{"compound": "GST124 (0001) with a rhombohedral molybdenum disulfide (0001) overlayer", "method": "r²SCAN+rVV10", "ideal work of separation [J/m²]": 0.277, "shortest interfacial contact distance [Å]": 3.55, "interface dipole (ID) [eV]": 0.190}
{"compound": "P63/mmc WSe2(0001) on Pmc21 ScAlN2(100) [wurtzite (11-20)]", "method": "r²SCAN+rVV10", "ideal work of separation [J/m²]": 0.510, "shortest interfacial contact distance [Å]": 2.95, "interface dipole (ID) [eV]": 0.571}
{"compound": "ZrMo2 (111) with a sodium (110) overlayer", "method": "r²SCAN+rVV10", "ideal work of separation [J/m²]": 1.55, "shortest interfacial contact distance [Å]": 3.01, "ΔΦ (Na relative to ZrMo2) [eV]": -1.78}
{"compound": "CaMg2Bi2 (0001) with a hafnium disulfide (0001) overlayer", "method": "r²SCAN+rVV10", "ideal work of separation [J/m²]": 0.540, "shortest interfacial contact distance [Å]": 2.62, "interface dipole (ID) [eV]": 1.40}
{"compound": "Fm-3m Cu(100) on R-3m RbTmO2(10-14), fit 3", "method": "r²SCAN+rVV10", "remark": "this method failed a lab check: work of separation", "ideal work of separation [J/m²]": 0.898}
{"compound": "potassium oxide (110) with a zirconium disulfide (0001) overlayer", "method": "r²SCAN+rVV10", "ideal work of separation [J/m²]": 0.624, "shortest interfacial contact distance [Å]": 3.09, "interface dipole (ID) [eV]": 2.94}
{"compound": "gadolinium stannate (110) with a cubic zinc sulfide (110) overlayer", "method": "r²SCAN+rVV10", "ideal work of separation [J/m²]": 0.842, "shortest interfacial contact distance [Å]": 1.99, "interface dipole (ID) [eV]": 1.28}
{"compound": "SiGe (110) with a silver aluminate (10-10) overlayer", "method": "r²SCAN+rVV10", "ideal work of separation [J/m²]": 1.25, "shortest interfacial contact distance [Å]": 1.68, "interface dipole (ID) [eV]": 0.196}
{"compound": "copper zinc germanium selenide (001) with a Ba4As2O (001) overlayer", "method": "r²SCAN+rVV10", "ideal work of separation [J/m²]": 0.807, "shortest interfacial contact distance [Å]": 2.33, "interface dipole (ID) [eV]": -1.22}
{"compound": "zirconium oxysulfide (110) with a rubidium chloride (110) overlayer", "method": "r²SCAN+rVV10", "ideal work of separation [J/m²]": 0.561, "shortest interfacial contact distance [Å]": 2.55, "interface dipole (ID) [eV]": -1.76}
{"compound": "I-43d Th3P4(110) on I-42d CuAlTe2(110)", "method": "r²SCAN+rVV10", "ideal work of separation [J/m²]": 1.12, "shortest interfacial contact distance [Å]": 2.30, "interface dipole (ID) [eV]": -0.510}
{"compound": "nickel germanide (101) with a TiRe (110) overlayer", "method": "r²SCAN+rVV10", "ideal work of separation [J/m²]": 4.03, "shortest interfacial contact distance [Å]": 2.46, "ΔΦ (TiRe relative to NiGe) [eV]": -0.215}
{"compound": "silicon (110) with a zinc aluminum selenide (100) overlayer, coincidence cell 3", "method": "r²SCAN+rVV10", "ideal work of separation [J/m²]": 1.22, "shortest interfacial contact distance [Å]": 2.28, "interface dipole (ID) [eV]": 1.23}
{"compound": "P63/mmc MoTe2(0001) on Cc Cu2SiS3(010)", "method": "r²SCAN+rVV10", "ideal work of separation [J/m²]": 0.247, "shortest interfacial contact distance [Å]": 3.55, "interface dipole (ID) [eV]": 0.0119}
{"compound": "ScPtSb (110) with a La2TiO5 (001) overlayer", "method": "r²SCAN+rVV10", "ideal work of separation [J/m²]": 1.42, "shortest interfacial contact distance [Å]": 1.97, "interface dipole (ID) [eV]": -1.87}
{"compound": "AlInN2 (100) [wurtzite (11-20)] with a nickel monoboride (110) overlayer, coincidence cell 2", "method": "r²SCAN+rVV10", "remark": "this method failed a lab check: work of separation", "ideal work of separation [J/m²]": 2.44}
{"compound": "zinc orthostannate (001) [spinel (100)] with a strontium orthotitanate (001) overlayer", "method": "r²SCAN+rVV10", "ideal work of separation [J/m²]": 1.54, "shortest interfacial contact distance [Å]": 1.93, "interface dipole (ID) [eV]": -2.01}
{"compound": "lead selenide (110) with an iron (110) overlayer", "method": "r²SCAN+rVV10", "remark": "this method failed a lab check: work of separation", "ideal work of separation [J/m²]": 1.91}
{"compound": "I-42m Ag2BaGeS4(001) on Fm-3m Tl2PtCl6(100)", "method": "r²SCAN+rVV10", "ideal work of separation [J/m²]": 0.370, "shortest interfacial contact distance [Å]": 3.11, "interface dipole (ID) [eV]": 0.201}
{"compound": "hexagonal gallium nitride (11-20) with an Al6Ge5 (10-11) overlayer", "method": "r²SCAN+rVV10", "ideal work of separation [J/m²]": 2.35, "shortest interfacial contact distance [Å]": 1.85, "interface dipole (ID) [eV]": 0.144}
{"compound": "ScPt (110) with a Ti3O (0001) overlayer", "method": "r²SCAN+rVV10", "ideal work of separation [J/m²]": 3.39, "shortest interfacial contact distance [Å]": 2.51, "ΔΦ (Ti3O relative to ScPt) [eV]": 0.986}
{"compound": "Pnma PtGe(001) on Fm-3m Co2FeAl(100)", "method": "r²SCAN+rVV10", "ideal work of separation [J/m²]": 3.28, "shortest interfacial contact distance [Å]": 2.23, "ΔΦ (PtGe relative to Co2FeAl) [eV]": 0.574}
{"compound": "4H silicon carbide (10-10) with a manganese phosphorus trisulfide (001) overlayer, coincidence cell 3", "method": "r²SCAN+rVV10", "ideal work of separation [J/m²]": 0.392, "shortest interfacial contact distance [Å]": 3.26, "interface dipole (ID) [eV]": -0.224}
{"compound": "aluminum (111) with a zirconium (0001) overlayer", "method": "r²SCAN+rVV10", "ideal work of separation [J/m²]": 3.22, "shortest interfacial contact distance [Å]": 2.71, "ΔΦ (Zr relative to Al) [eV]": 0.264}
{"compound": "ruthenium diantimonide (110) with a ScPt3 (110) overlayer", "method": "r²SCAN+rVV10", "remark": "this method failed a lab check: work of separation", "ideal work of separation [J/m²]": 2.99}
{"compound": "Im-3m Li(110) on R-3m PdCoO2(01-12)", "method": "r²SCAN+rVV10", "ideal work of separation [J/m²]": 2.58, "shortest interfacial contact distance [Å]": 1.91, "ΔΦ (Li relative to PdCoO2) [eV]": -1.84}
{"compound": "bcc tungsten (110) with a LaZn (110) overlayer", "method": "r²SCAN+rVV10", "ideal work of separation [J/m²]": 3.39, "shortest interfacial contact distance [Å]": 2.66, "ΔΦ (LaZn relative to W) [eV]": -1.88}
{"compound": "P6/mmm NbB2(10-11) on C2/m NbSb2(20-1)", "method": "r²SCAN+rVV10", "ideal work of separation [J/m²]": 1.68, "shortest interfacial contact distance [Å]": 2.25, "ΔΦ (NbB2 relative to NbSb2) [eV]": -0.401}
{"compound": "titanium disilicide (111) (Fddd) with an YMg (100) overlayer, coincidence cell 3", "method": "r²SCAN+rVV10", "ideal work of separation [J/m²]": 3.06, "shortest interfacial contact distance [Å]": 2.73, "ΔΦ (YMg relative to TiSi2) [eV]": -1.53}
{"compound": "boron subphosphide (10-11) with a magnesium oxide (100) overlayer", "method": "r²SCAN+rVV10", "ideal work of separation [J/m²]": 0.493, "shortest interfacial contact distance [Å]": 2.66, "interface dipole (ID) [eV]": -0.335}
{"compound": "P42/nmc ZrO2(001) on Ia-3 Sc2O3(100)", "method": "r²SCAN+rVV10", "ideal work of separation [J/m²]": 1.89, "shortest interfacial contact distance [Å]": 2.12, "interface dipole (ID) [eV]": 0.487}
{"compound": "calcium (111) coating on C-terminated tungsten carbide (0001)", "method": "r²SCAN+rVV10", "ideal work of separation [J/m²]": 3.92, "work of adhesion (capped at twice the metal surface energy) [J/m²]": 1.12, "Young's contact angle [degrees]": 0, "vertical distance across the interface [Å]": 1.63}